DFT results

| crystal | symmetry | system | theory | remark | result |
|---|---|---|---|---|---|
| ThNiAl | P-62m | (10-10) surface, 18.0 Å film | PBEsol | - | specific surface energy 1.69 J/m² |
| zinc telluride | No. 164 | neutral native zinc interstitial, cell size N_atoms = 36 | r2SCAN+D3(BJ) | - | net spin magnetic moment per cell 0.000 μB; largest on-site spin moment 0.000 μB |
| CdCu₄Ge₂Se₈Zn | No. 38 | - | PET-OMat-S (machine-learned potential) | - | bulk modulus 57 GPa |
| Al₄InPSb₄ | No. 82 | - | MACE-MPA-0+D3(BJ) (machine-learned potential) | - | lowest zone-centre optic mode frequency (negative when imaginary) 67.43 1/cm |
| SnSi5 | Cmc21 | - | r2SCAN+SOC | - | DOS within ~0.4 eV of EF 0.047 states/eV per atom |
| Ca₂La₂Ru | No. 123 | neutral vacancy on the calcium sublattice (12-fold site), 30-atom cell, chemical potentials of the pure elements | PBEsol | - | defect formation enthalpy ΔHf 1.04 eV |
| Pd₂SbSn₄ | No. 166 | copper substituting for palladium, sublattice concentration 1/8 | LDA | doubtful: it includes the strain energy of another functional's geometry | substitution energy E_sub 1.16 eV |
| Co₃CuS₈ | No. 148 | iridium substituting for cobalt, sublattice concentration 1/6 | PBEsol+DMFT | - | largest long-lived d-shell local moment in the paramagnetic state 0.696 μB; largest equal-time local magnetic moment of any d shell 1.483 μB |
| Mg₃Pt₂Zr | No. 26 | - | PBEsol | - | bulk modulus 99 GPa |
| GeSc₃Te₂ | No. 70 | (001)-oriented surface, 6.0-Å-thick slab | PET-OMAD-S (machine-learned potential) | - | specific surface energy 1.45 J/m² |
| gamma-indium monoselenide | - | manganese substituting for indium (site 2 of 2), sublattice concentration 1/14 | r2SCAN+D3(BJ) | doubtful: the moment doesn't fit the electron count, so bands are partly filled on this k-mesh | net spin magnetic moment per cell 4.25 μB; largest on-site spin moment 4.217 μB |
| VOF | P41212 | (001) surface, 12.1 Å film | r2SCAN | - | largest on-site spin moment 1.744 μB |
| C₃N₃P₂Ti₈ | No. 164 | - | r2SCAN+SOC | - | DOS within ~0.4 eV of EF 0.316 states/eV per atom |
| La₃Pt₂Si₄ | No. 12 | neutral vacancy on the platinum sublattice, 27-atom cell, chemical potentials of the pure elements | r2SCAN | - | defect formation enthalpy ΔHf 3.09 eV |
| Cu₆Pd₅Pt | No. 12 | silver substituting for copper (next to 6 Pd and 2 Pt), sublattice concentration 1/18 | PBEsol | - | DOS within ~0.4 eV of EF 1.175 states/eV per atom |
| AgCu5Zn4 | P4/mmm | (101) surface, 8.6 Å film | r2SCAN | - | specific surface energy 1.55 J/m² |
| Ga₄GeMg₂N₈Sn | No. 38 | - | PBEsol | doubtful | mh* (harmonic average over directions) 1.230 m_e |
| FeO₆Sn₂Zn | No. 146 | gallium substituting for iron, sublattice concentration 1/4 | PBEsol | - | DOS within ~0.4 eV of EF 0.293 states/eV per atom; spin polarisation in the vicinity of the Fermi level -87.94 %; net spin magnetic moment per cell 11.89 μB; largest on-site spin moment 3.443 μB |
| V3Ru3Ga2 | R3m | (11-20) surface, 6.3 Å film | HSE06 | doubtful: it includes the strain energy of another functional's geometry | specific surface energy 2.56 J/m² |
| Ti5C4O | R-3m | Cl substituting for C (site 1 of 2), 1 in 16 | r2SCAN+rVV10 | - | substitution energy E_sub 1.17 eV |
| tetragonal yttrium niobate | - | - | HSE06+BSE | - | lowest direct exciton binding energy 0.951 eV; E_opt (first bright exciton) 4.892 eV; onset of the high-absorption region (α ≥ 10/μm) 5.127 eV; reflectance at 589 nm 14.11 %; refractive index at 589 nm 2.203 |
| Cd₂K₂O₄Sr | No. 12 | - | HSE06 | - | atomic volume 18.9 Å³/atom |
| BiCuSe₃Sr | No. 11 | - | BEEF-vdW | - | calculated bandgap energy 0.74 eV |
| NiPt₇Sn₈ | No. 164 | - | HSE06 | doubtful | DOS within ~0.4 eV of EF 0.270 states/eV per atom |
| PPd₅Sn | No. 123 | germanium substituting for tin, sublattice concentration 1/4 | r2SCAN+SOC | - | substitution energy E_sub 0.69 eV |
| Sc5Se4S | Immm | - | HSE12s | - | DOS within ~0.2 eV of EF 0.493 states/eV per atom |
| Al₄Ca₂Pd₃Pt | No. 115 | neutral platinum-on-palladium antisite (5-fold site), cell size N_atoms = 30 | HSE06 | - | DOS within ~0.4 eV of EF 0.383 states/eV per atom |
| MoO₆V₃ | No. 146 | chlorine substituting for oxygen (site 2 of 2), sublattice concentration 1/24 | r2SCAN | doubtful | lattice constant a 5.031 Å; unit-cell parameter c 14.44 Å; average nearest-neighbor distance at the 4-coordinate dopant site 2.306 Å; ΔV_atom/V_atom 2.907 % |
| Ga₃Pt₄SiSr₂ | No. 21 | zinc substituting for gallium (4-fold site), sublattice concentration 1/9 | MACE-MPA-0 (machine-learned potential) | doubtful: it relaxed to a cell whose proportions differ from the given one's by over 8% | substitution energy E_sub 0.27 eV |
| AlNi₄ | No. 12 | tin substituting for aluminum, sublattice concentration 1/6 | PBEsol | - | DOS within ~0.4 eV of EF 1.311 states/eV per atom |
| MnPd₇ | No. 225 | neutral hydrogen in an interstitial position, cell size N_atoms = 32 | PBEsol | not the ground state | maximum host-atom displacement 0.054 Å |
| BiO₃Sr | No. 148 | (11-20)-oriented surface, 12.2-Å-thick slab | HSE06 | - | calculated smallest direct gap 2.659 eV |